* TaP [P-6m2]: mBEEF N(E) within ~0.2 eV of E_F 0.152 states/eV per atom, average v_F 3.892 10⁵ m/s, energy per atom referenced to the I41md structure 5.93 meV/atom